Within HSE06, Nb_Hf–Si_Hf in m-hafnium(IV) oxide (charge 0, spin 1/2, about C1 symmetry, nucleus: Hf with 7 O at 2.09 to 2.25 Å, 3.44 Å from the atom with the most spin) (remark: hardly checked against measurements for such a metal; the isotropic part lacks core polarization) is found to have a Hf-177 isotropic HFCC of 6.19 MHz and an axial part (A∥ − A_iso)/2 of the ¹⁷⁷Hf hyperfine tensor of -0.31 MHz.